Calculated properties

r²SCAN run on BaRh5P3 (Cmcm) finished: density = 8.39 g/cm³, energy above competing phases = 75 meV/atom, cohesive energy = 5.24 eV/atom, states at Fermi level = 0.35 per eV per atom
HSE06 run on monoclinic Ga₂Si₂O₇ (P2₁/c, No. 14) finished: formation energy = -2.45 eV per atom